DFT results

compound & space group & method & result \\
\hline
Sr2La2Cr3MoO12 & C2/m, #12 & r2SCAN+U & Mo 4d electron count per atom (filled states) 3.5; Mo 4d-band center vs. VBM (occupied states) -5.20 eV; O 2p electron count per atom (filled states) 5.0; O 2p-band center vs. VBM (occupied states) -3.74 eV \\
BaPt(BO3)2 & R-3, #148 & DFT-r2SCAN & Ba 5p electron count per atom (filled states) 5.9; Ba 5p-band center vs. VBM (occupied states) -10.92 eV; Pt 5d electron count per atom (filled states) 7.7; Pt 5d-band center vs. VBM (occupied states) -3.30 eV; B 2p electron count per atom (filled states) 1.0; B 2p-band center vs. VBM (occupied states) -5.13 eV \\
C3H14N2O11S2U & P-1, #2 & r2SCAN+rVV10 & S 3p electron count per atom (filled states) 1.2; S 3p-band center vs. VBM (occupied states) -5.88 eV \\
C4H21NO6 & P21/m, #11 & r2SCAN+rVV10 & C 2p electron count per atom (filled states) 3.0; C 2p-band center vs. VBM (occupied states) -4.20 eV; H 1s electron count per atom (filled states) 0.5; H 1s-band center vs. VBM (occupied states) -5.79 eV; O 2p electron count per atom (filled states) 5.0; O 2p-band center vs. VBM (occupied states) -4.02 eV \\
LaY2C6 & C2/m, #12 & DFT-r2SCAN & La 5d electron count per atom (filled states) 1.8; occupied La 5d band center relative to the Fermi level -3.80 eV; La 4f electron count per atom (filled states) 0.2; occupied La 4f band center relative to the Fermi level -2.66 eV; Y 4d electron count per atom (filled states) 1.7; occupied Y 4d band center relative to the Fermi level -4.19 eV \\
FeCo2Ni & Cmme, #67 & DFT-r2SCAN & Fe 3d electron count per atom (filled states) 6.7; occupied Fe 3d band center relative to the Fermi level -3.17 eV; Co 3d electron count per atom (filled states) 7.8; occupied Co 3d band center relative to the Fermi level -2.80 eV; Ni 3d electron count per atom (filled states) 8.8; occupied Ni 3d band center relative to the Fermi level -2.42 eV \\
LaAu3Al3 & Pmmn, #59 & DFT-r2SCAN & Al 3p electron count per atom (filled states) 2.3; occupied Al 3p band center relative to the Fermi level -3.64 eV \\
Pd3CuAl2 & P4/mmm, #123 & DFT-r2SCAN & Pd 4d electron count per atom (filled states) 9.4; occupied Pd 4d band center relative to the Fermi level -3.85 eV; Cu 3d electron count per atom (filled states) 9.8; occupied Cu 3d band center relative to the Fermi level -2.45 eV; Al 3p electron count per atom (filled states) 2.2; occupied Al 3p band center relative to the Fermi level -4.31 eV \\
RaSrTe2 & R-3m & r2SCAN+rVV10 & Te 5s electron count per atom (filled states) 1.9; Te 5s-band center vs. VBM (occupied states) -9.39 eV; Te 5p electron count per atom (filled states) 5.4; Te 5p-band center vs. VBM (occupied states) -1.06 eV \\
LaRh2Sn4 & Pnma, #62 & DFT-r2SCAN & Sn 5s electron count per atom (filled states) 1.4; occupied Sn 5s band center relative to the Fermi level -7.69 eV; Sn 5p electron count per atom (filled states) 2.5; occupied Sn 5p band center relative to the Fermi level -3.30 eV \\
KPbO2 & P-1 & DFT-r2SCAN & O 2p electron count per atom (filled states) 5.0; O 2p-band center vs. VBM (occupied states) -1.76 eV \\
ZrCu4Al2 & P21/m, #11 & DFT-r2SCAN & Zr 4d electron count per atom (filled states) 3.2; occupied Zr 4d band center relative to the Fermi level -2.32 eV; Cu 3d electron count per atom (filled states) 9.7; occupied Cu 3d band center relative to the Fermi level -3.59 eV; Al 3p electron count per atom (filled states) 2.7; occupied Al 3p band center relative to the Fermi level -3.47 eV \\
rutile magnesium fluoride & P42/mnm, #136 & DFT-r2SCAN & F 2p electron count per atom (filled states) 5.8; F 2p-band center vs. VBM (occupied states) -1.60 eV \\
EuGa2 & Imma, #74 & DFT-r2SCAN & Eu 5d electron count per atom (filled states) 1.7; occupied Eu 5d band center relative to the Fermi level -3.12 eV; Eu 4f electron count per atom (filled states) 6.8; occupied Eu 4f band center relative to the Fermi level -0.48 eV; Ga 4s electron count per atom (filled states) 1.0; occupied Ga 4s band center relative to the Fermi level -6.71 eV \\
Au3Sn2Sb2 & C2/m, #12 & r2SCAN+rVV10 & Sb 5s electron count per atom (filled states) 1.8; occupied Sb 5s band center relative to the Fermi level -9.43 eV; Sb 5p electron count per atom (filled states) 3.4; occupied Sb 5p band center relative to the Fermi level -3.42 eV \\
Mg8B5N10I & Imma, #74 & DFT-r2SCAN & B 2p electron count per atom (filled states) 1.4; B 2p-band center vs. VBM (occupied states) -3.08 eV; N 2p electron count per atom (filled states) 4.6; N 2p-band center vs. VBM (occupied states) -2.47 eV; I 5p electron count per atom (filled states) 5.7; I 5p-band center vs. VBM (occupied states) -1.59 eV \\